Calculated properties

Compound	Symmetry	Method	Result
MnP3O9	P-1, no. 2	r2SCAN+U	hole mass (along [1−10]) 22 m_e
cesium samarium titanium sulfide CsSmTiS4	P2_1/m, no. 11	r2SCAN+rVV10	energy of formation -1.89 eV/atom